Simulation summary

| crystal | symmetry | method | elastic constant C44 [GPa] | Poisson's ratio (Hill average) | longitudinal speed of sound in a polycrystal [km/s] | transverse speed of sound in a polycrystal [km/s] | elastic Debye temperature [K] |
|---|---|---|---|---|---|---|---|
| Bi5Sb3 | R3m | r2SCAN+rVV10 | 20.37 | 0.272 | 2.731 | 1.528 | 156.5 |